Simulation summary

With a collision-limit estimate on ωB97M(2)//PBE0-D3(BJ), we obtain for the gas-phase reaction Co(acac)2 → Co(acac) + acac (acac: acetylacetonato) (remark: not checked against measurements) a log₁₀ of the upper-bound high-pressure-limit rate coefficient in s⁻¹ at 200 °C of -26.0, a log₁₀ of the upper-bound high-pressure-limit rate coefficient in s⁻¹ at 300 °C of -17.8 and a log₁₀ of the upper-bound high-pressure-limit rate coefficient in s⁻¹ at 400 °C of -12.1. With r2SCAN-D4//PBE0-D3(BJ), we obtain for the gas-phase reaction BEt3 + H2O → BEt2(OH) + C2H6 a ΔrH(298 K) of -137.0 kJ/mol. With HSE06-D3(BJ)//r2SCAN+rVV10, we obtain for the reaction Hf* + 4 F* + 2 Ga(NMe2)3(g) → Hf vacancy + HfF2(NMe2)2(g) + 2 GaF(NMe2)2(g) at a top Hf atom (originally bonded to 6 F) on HfF4 surface with (100) orientation (lateral cell area of 1.52 nm²) (remark: r2SCAN+rVV10 missed its lab check on which materials etch) an energy change of the overall reaction per etched atom of 4.00 eV. Calculations on the reactant complex of the gas-phase ligand exchange NbF5 + SiH2Cl2 → NbHF4 + SiHCl2F (singlet) with PBE0-D3(BJ)//ωB97X-D3(BJ) (remark: not checked against measurements) yield a H(298 K) − ΣH(free reactants, 298 K) of -19.5 kJ/mol. With r2SCAN+rVV10, we obtain for antipolar orthorhombic (Pbca) ZrO2 (clamped to the polar phase's (001) plane at +3% biaxial strain, in its own lowest orientation) a mean q_B(Zr) of 2.69 e and a mean q_B(O) of -1.34 e. Calculations on polar orthorhombic (Pca21) Hf0.5Zr0.5O2 with Gd on 6.25% of the cation sites and compensating vacancies on 1.56% of the O sites (Hf15Zr15Gd2O63 SQS (one configuration), (001) film, in-plane strain -1% biaxial, single domain, long axis labelled 1, polarization axis labelled 3 with its sense taken from the fluorite parent) with r2SCAN+rVV10 (remark: not checked against measurements) yield a d33,f (clamped film, out-of-plane) of -3.36 pm/V. With DD-PBE0 on HSE06 geometries, we obtain for N on C's site next to interstitial F in 4H-SiC (P63mc) (4H polytype, charge +1, spin 1/2, on the quasi-cubic site of C, about Cs symmetry, nucleus: Si with 1 N at 1.79 Å and 3 C at 1.86 to 1.88 Å, 1.79 Å from the atom with the most spin, mean of 2 alike) (remark: this charge is never the stable one) a Voronoi spin population of the atom of 0.002 electrons. With r2SCAN+rVV10, we obtain for the AbA BcB AbA BcB polytype of 4-layer MoSe2 (registry given bottom first, anions in caps) (remark: not checked against measurements) a zone-center VBM energy with the top-side vacuum level set to zero of -5.266 eV, a fraction of the VBM probability density in layer 1 from the bottom of 10 %, a fraction of the VBM probability density in layer 2 from the bottom of 44 %, a fraction of the VBM probability density in layer 3 from the bottom of 37 %, a fraction of the VBM probability density in layer 4 from the bottom of 9 % and a conduction band edge E_c at 0.56 of the Γ–K distance from the zone center, relative to the vacuum level on the upper side of -4.132 eV. Calculations on the cleavage by aqueous H3PO4 of the Ta–N bond in a TaO(OH)2-NHTaO(OH)2 cluster modeling the oxidized surface of tantalum nitride (pathway with the entering group first bound to the metal, at 1 M etchant with 3 more explicit waters) with PBE0-D3(BJ)/SMD//B3LYP-D4 (remark: this method missed its lab check; the metal has fewer neighbors than in many solids, so may react far more easily than its film; the metal may hold too few waters; ωB97M-V's barriers on metals are below measured ones; forms with a further bridge, which can be much lower, were left out) yield a maximum Gibbs energy rise from the reactants or any on- or off-path minimum to a later transition state at 25 °C of 60.6 kJ/mol and a lg(k/s⁻¹) per bond from Eyring theory at 25 °C and c(etchant) = 1 mol/L of 2.2. With HSE, we obtain for a Hf atom (bonded to 5 O at 1.96 to 2.09 Å; 1.0 Å into the amorphous HfO2 from the interface) in a stack of amorphous HfO2 film on amorphous Al2O3 (remark: one small model of the interface) an IAO-derived net atomic charge q(Hf) in the ground state of 1.63 e. With GGA-PBEsol, we obtain for O_C in a stack of (001)-oriented m-HfO2 between (001)-oriented TaC electrodes (6-fold Ta-coordinated site in the electrode, 4.4 Å from interface 1, 7.5×10¹³ cm⁻²) (remark: one site in one model) a net atomic charge of O from Bader analysis of -1.39 e. Calculations on the reaction O-[C6H11]* + HfCl4 → O-HfCl3* + [C6H11]Cl at a full inhibitor layer of 3-hexyne (bound by hexyne + H* → C6H11*; 2.7 per nm²), less one molecule per cell, on amorphous TiO2 with 4.1×10¹⁴ OH/cm² (1.46 nm² slab cell, gas phase at 10 Pa) with transition-state theory on HSE06-D3(BJ)//r2SCAN+rVV10 (remark: not checked against measurements; from a constrained structure, not a true saddle; one patch of a glass that a learned potential made; the separated products may be too high; with estimated vibrations) yield a log₁₀ of the net reaction rate per surface site (s⁻¹) at 150 °C, side reactions ignored of -16.0, a log₁₀ of the net reaction rate per surface site (s⁻¹) at 250 °C, side reactions ignored of -10.4 and a log₁₀ of the net reaction rate per surface site (s⁻¹) at 350 °C, side reactions ignored of -6.6. Calculations on a surface Zn atom (bonded to 4 O; 1.1 Å below the adsorbate-free surface's top heavy atom) beside intact adsorbed MoF6 on a-InGaZnO4 with OH coverage of 6.9 nm⁻² (surface concentration Γ = 0.86 nm⁻²) with r2SCAN ΔSCF on r2SCAN+rVV10 geometries (remark: its lab check passed, but had no case like this; one small patch, and a learned potential made the glass; the surface is metastable, as it has a lower form; at best metastable, as a reacted form is lower; a bond of the surface opens) yield a ΔBE(Zn 2p3/2) vs. the substrate peak of 1.10 eV, an initial-state contribution to the substrate-referenced zinc 2p3/2 binding-energy shift of 0.90 eV and a final-state (screening) contribution to the Zn 2p3/2 binding energy shift from the substrate line of 0.20 eV. With r2SCAN with HSE06 band edges, we obtain for the H_{Ge} defect in zinc-blende Ge0.5Si0.5 (F-43m, no. 216) (remark: a charge may not be stable) a highest stable charge state of 1 e and a q_min (lowest stable charge state) of -2 e. Calculations on the O-site N dopant in amorphous InGaZnO (In/Ga/Zn = 2/1/3) (E_F at CBM, vs. ½N2 and ½O2, original O-site coordination: 1 Ga (1.89 Å) + 2 In (2.09, 2.19 Å)) with DD-PBE0 (remark: a learned potential made the glass; not checked against measurements, and a related check on crystals missed; one site in one model; may include the glass's own relaxation) yield a formation energy of the defect in the +1 charge state of 5.13 eV and a formation energy of the defect in the -1 charge state of 3.85 eV. With RPBE//rev-vdW-DF2, we obtain for the reaction SiFN(CH3)2* → SiN(CH3)2* + F* on Si-terminated Mo3Si(110) an activation energy from the adsorbed reactant of 0.85 eV. With r2SCAN ΔSCF on r2SCAN+rVV10 geometries, we obtain for a surface Mo atom (bonded to 2 O and 10 Mo, and to O of the adsorbate; 1.1 Å below the adsorbate-free surface's top heavy atom) beside intact adsorbed tricarbonyl(2,3-dimethylbutadiene)ruthenium on half-monolayer (2×1) phase of O in triply coordinated sites on Mo(110) (surface concentration Γ = 0.89 nm⁻²) (remark: its lab check passed, but had no case like this; at best metastable, as a reacted form is lower) a binding energy of the Mo 3d5/2 photoemission line (zero at the Fermi level, calibrated using one measured line) of 228.33 eV, a ΔBE(Mo 3d5/2) vs. the substrate peak of 0.43 eV, an initial-state contribution to the substrate-referenced molybdenum 3d5/2 binding-energy shift of 0.54 eV and a final-state (screening) contribution to the Mo 3d5/2 binding energy shift from the substrate line of -0.11 eV. With r2SCAN+rVV10, we obtain for a loss peak (mostly the O-H stretch of hydrogen-bonded OH bonded to Si; the lower in wavenumber of 2 such) in the infrared difference spectrum (after less before, reacting groups only, field normal to the surface, 20 cm-1 line width) of the step Hf-O-H* + SiCl4 → Hf-O-SiCl3* + HCl (earlier: HfCl4 binds at O-H and loses Cl as HCl, then H2O replaces the grafted group's Cl with OH, releasing HCl (three times)) on low-cristobalite SiO2(101) (single-silanol coverage: 4.9 nm⁻²) (lateral cell size 1.6 nm²) (remark: such values missed their lab check in r2SCAN+rVV10; the product may have lower forms) an ω_harm of 3331 cm⁻¹. With r2SCAN-D4//PBE0-D3(BJ), we obtain for the gas-phase reaction Si(OH)(OMe)3 → Si(OMe)3 + OH (remark: not checked against measurements) a bond dissociation energy at 298 K (as an enthalpy) of 548.5 kJ/mol. With optB88-vdW//rev-vdW-DF2, we obtain for an adlayer of CHC on Si-terminated NbSi2(10-12) (1.53 nm² cell) (remark: not checked against measurements; the surface itself rearranges) an average formation energy per adsorbed species at 6.5 per square nanometre, relative to CH4 and H2 in the gas phase of 2.83 eV, an average formation energy per adsorbed species at 7.8 per square nanometre, relative to CH4 and H2 in the gas phase of 2.96 eV and an average formation energy per adsorbed species at 9.1 per square nanometre, relative to CH4 and H2 in the gas phase of 3.02 eV. Calculations on the gas-phase reaction MoO(OMe)4 → MoO(OMe)3 + OMe with a collision-limit estimate on PBE0-D3(BJ) (remark: not checked against measurements) yield a log₁₀ of the upper-bound high-pressure-limit rate coefficient in s⁻¹ at 200 °C of -8.0, a log₁₀ of the upper-bound high-pressure-limit rate coefficient in s⁻¹ at 300 °C of -3.1 and a log₁₀ of the upper-bound high-pressure-limit rate coefficient in s⁻¹ at 400 °C of 0.3. Calculations on an O atom (bonded to 1 Ga and 3 Zn; 2.89 Å from the defect) at interstitial H (charge -1; as a hydroxyl; nearest metals Zn at 2.4 Å, Zn at 2.6 Å, Zn at 2.6 Å, Ga at 2.7 Å and In at 2.7 Å) in amorphous In-Ga-Zn-O (In:Ga:Zn = 1:1:4) with HSE06 on r2SCAN geometries (remark: such values missed their lab check; a learned potential made the glass; the structure isn't a minimum in HSE06; it may ionize in a larger cell; metals trap two of the electrons, and in HSE06 such forms are almost never as stable as charge +1) yield a nuclear quadrupole coupling constant C_Q of ¹⁷O of 2.56 MHz. Calculations on the reaction N-TaCl4* + NH3 → N-TaCl3(NH2)* + HCl (co-reactant's ligand exchange; following N-H* + TaCl5 → N-TaCl4* + HCl; the grafted Ta is bonded to one N of the surface; one surface proton has also moved) on β-Si3N4 (0001) surface with NH2 and NH densities of 6.0 and 6.0 nm⁻², respectively (1.50 nm² slab cell) with RPBE//r2SCAN+rVV10 (remark: r2SCAN+rVV10 missed its lab check on barriers; the saddle may be that of another motion) yield an energy barrier measured from the adsorbed state of 0.98 eV, a relative energy of the transition state (zero = separated reactants) of 0.59 eV and a reverse barrier height with respect to an intermediate of 0.33 eV. Calculations on the aqueous cleavage of the Si-N bond of SiH2(NH2)-NHSiH3 (a cluster model of hydrogen-rich nitride or polysilazane) by HF (3 further explicit waters, etchant at 1 mol/L, a second alternative to the lowest path found, associative path) with r2SCAN-D4/SMD//B3LYP-D4 (remark: this method missed its lab check; ωB97M-V's Si-N barriers are far below those from measured etch rates) yield a Gibbs energy of activation at 25 °C taken as the largest increase from the reactants or any preceding minimum of 78.4 kJ/mol.